Computed values

Task: estimate the HSE06 without dispersion (on r2SCAN+rVV10's structures) result for Zr2P4O11F6 (P21/m, #11) (scheme: MBD-FI, parts: chains).
Answer: interchain E_b (HSE06, no vdW) -132 meV/Å